When GaB2N2P in P3m1, trigonal is calculated with MACE-MPA-0 (machine-learned potential), the E_f is -0.35 eV/atom.

We ran PET-OMAD-S (machine-learned potential) on Zr2PtNi in Amm2, orthorhombic (-1.5% biaxial strain parallel to (001)) and found that its average volume per atom is 17.3 Å3/atom.

When BiTe in R-3m (+1% biaxial strain in the (0001) plane, other dimensions held) is calculated with MACE-MPA-0 (machine-learned potential) (remark: doubtful: it relaxed to a cell whose proportions differ from the given one's by over 8%), the ΔE vs. the undeformed cell is 1.975 meV atom⁻¹ and the mean in-plane stress (negative in compression) is 0.898 GPa.

When SiGe in Imm2, orthorhombic is calculated with PET-MAD-S 1.6 (machine-learned potential), the average volume per atom is 21.4 Å3/atom.

We ran DFT-PBE on Sc2Fe3Ga in P6_3/mmc, hexagonal and found that its net magnetic moment μ is 0.63 μ_B/atom.

We ran DFT-r2SCAN on SnHfO4 in P-421m and found that its VRH shear modulus G is 101.7 GPa, its VRH Young's modulus is 263.9 GPa, its elastic stiffness constant C11 is 270.4 GPa, its elastic stiffness constant C12 is 186.6 GPa, its elastic stiffness constant C13 is 156.9 GPa and its elastic stiffness constant C33 is 434.6 GPa.

We ran TPSS on Fe2CoCu in Cmmm, orthorhombic and found that its electronic DOS in a window of about ±0.2 eV centered on the Fermi energy is 0.742 states/eV per atom, its avg. Fermi velocity v_F is 3.262 10⁵ m/s, its spin polarisation near the Fermi level is -42.88 % and its maximum local spin moment is 2.528 μ_B.

When Sc3GaO6 in R3, rhombohedral is calculated with PW91, the computed minimum direct band gap is 4.555 eV.